DFT results

ZrSi2 [Cmcm, orthorhombic], fluorine at an interstitial site, most stable position, F coordination: 1 Si + 1 Zr, F source: F2(g) | PBEsol on rescaled r2SCAN geometries (remark: not checked against measurements) | heat of solution without zero-point correction: -0.45 eV | impurity solution energy after r2SCAN zero-point correction: -0.42 eV
antiparallel bilayer of Bi2Te3 in AbCaB CbAcB stacking, stacking written from the bottom layer up, anion sites capitalized | rev-vdW-DF2 (remark: not checked against measurements; sensitive to the choice of valence shells) | perpendicular distance between facing atomic planes of neighbouring layers: 2.905 Å
In-Ga-Zn oxide (amorphous, 3:1:2 metal atomic ratio), Ga atom (bonded to 4 O; 3.17 Å from the defect) at interstitial H (charge -1; as a hydroxyl; nearest metals Zn at 2.4 Å, Zn at 2.5 Å, Ga at 2.9 Å, Ga at 3.2 Å and In at 3.3 Å) | r2SCAN meta-GGA (remark: such values missed their lab check; a learned potential made the glass; it may ionize in a larger cell; metals trap two of the electrons, and in HSE06 such forms are almost never as stable as charge +1; includes a lasting rearrangement of the glass) | NQCC C_Q for Ga-71: 20.1 MHz | η (EFG): 0.69
In-Ga-Zn oxide (amorphous, 4:1:1 metal atomic ratio), O atom (of a hydroxyl; neighbours In at 2.14 Å (which has 5 O), In at 2.30 Å (5 O), In at 2.34 Å (5 O); H at 0.991 Å; 0.99 Å from the defect) at an O vacancy holding two H (charge +2; as one H on metal and a hydroxyl; the missing O was bonded to 4 In; nearest metals In at 2.1 Å, In at 2.3 Å, In at 2.5 Å, In at 2.6 Å and Ga at 3.3 Å) | LAK ΔSCF on r2SCAN geometries (remark: a learned potential made the glass; without the cell's charged background, about 0.2 eV higher per unit of positive charge) | O 1s core-level shift (CLS) from the mean O binding energy in the pristine film: 1.89 eV
In-Ga-Zn oxide (amorphous, 5:1:6 metal atomic ratio), In atom (bonded to 5 O at 2.07 to 2.14 Å), melt-quench model no. 5, without defects | r2SCAN meta-GGA (remark: such values missed their lab check, which had only other elements; a learned potential made the glass) | ¹¹⁵In quadrupolar coupling constant C_Q: 160 MHz | η (EFG): 0.86
low-cristobalite SiO2(101) (single-silanol coverage: 4.9 nm⁻²), band of the bend of OH bonded to C and Hf (mixed with the wag of CH2 bonded to C and O; twist of CH2 bonded to C and O; the higher in wavenumber of 2 such; one mode per cell) at the reacting site after the step O-HfCl3* + glycol → O-HfCl2(OCH2CH2OH)* + HCl (earlier: HfCl4 binds at O-H and loses Cl as HCl), lateral cell size 1.6 nm² | r2SCAN+rVV10 (remark: the product may have lower forms) | contribution of the assigned motion to the band: 45 %
an intermediate of the gas-phase reaction Mo(N(CH3)2)4 + Si(NH2)4 → Mo(N(CH3)2)3(NH2) + Si(NH2)3(N(CH3)2), singlet, with both the old and the new bonds; second reactant: a molecular model of an amino group; surface modeled: silicon nitride | ωB97X-D3(BJ) (remark: spin-contaminated) | Mo–N distance (bond broken in the reaction): 2.25 Å | Mayer bond order of the reaction's scissile Mo–N bond: 0.37 | Si–N distance (bond broken in the reaction): 1.81 Å | Mayer bond order of the reaction's scissile Si–N bond: 0.94 | d(Mo–N) for the bond formed by the reaction: 2.31 Å | Mayer bond order of the new Mo–N bond made by the reaction: 0.39
ZB GaAs, platinum substitutional on gallium, charge -2, spin 1/2, about Cs symmetry, nucleus: As with 3 Ga at 2.40 to 2.43 Å and 1 Pt at 2.41 Å, 2.41 Å from the atom with the most spin, mean of 2 alike | r2SCAN on HSE06 geometries | quadrupole coupling constant e²qQ/h of ⁷⁵As: -61.1 MHz | net spin within the atom's Voronoi cell: 0.043 electrons
monoclinic ZrO2, aluminum substitutional on zirconium next to an aluminum substitutional on zirconium, charge -2, atom: O with 1 Al at 1.92 Å and 2 Zr at 2.13 to 2.16 Å, 1.9 Å from the defect | r2SCAN ΔSCF (remark: such values missed their lab check) | O 1s binding energy shift with respect to the corresponding site in the pristine bulk: -0.88 eV | O 1s core-level shift with respect to the site-averaged pristine bulk value: -0.65 eV | O 1s BE shift due to initial-state effects, relative to the same lattice site in the pristine bulk: -0.96 eV | final-state term of the O 1s CLS (referenced to the equivalent site in the defect-free bulk): 0.08 eV
Hf0.5Zr0.5O2:Y (Pca2₁, 12.5% cation-site substitution, 3.12% of O sites vacant for charge balance), lattice-matched to the polar phase's (001) plane under +2% biaxial strain, own minimum-energy orientation, cation disorder from a single Hf14Zr14Y4O62 SQS | DFT (PBEsol) (remark: not checked against measurements) | shortest pseudocubic lattice parameter: 5.014 Å | intermediate edge length of the pseudocubic cell: 5.174 Å | length of the longest pseudocubic cell edge: 5.350 Å
amorphous gallium zinc oxide with an atomic Ga:Zn ratio of 2:1, Ga atom (with a share of the trapped electrons; neighbours O at 1.91, 1.94, 1.96 and 2.05 Å; nearest metal Zn at 2.59 Å; 1.55 Å from the defect) at an O vacancy (charge 0; the missing O was bonded to 2 Ga and 1 Zn; nearest metals Zn at 1.5 Å, Ga at 1.6 Å, Ga at 1.8 Å, Ga at 3.1 Å and Ga at 3.3 Å) | r2SCAN meta-GGA (remark: a learned potential made the glass) | change in atomic-sphere s occupancy Δns (same atom, with the defect minus without): 0.06
the reaction Pt(CH3)3(Cp)* → Pt(CH3)2(Cp)* + CH3* on Si-terminated PtSi(011) (axes b < a < c) precovered with 2.5 H per nm², 1.58 nm² cell | optB88-vdW//rev-vdW-DF2 (remark: the same calculation in rev-vdW-DF2 missed its lab check on clean surfaces' barriers; only an estimate, as no saddle converged) | barrier height from the adsorbed reactant to the transition state: 0.44 eV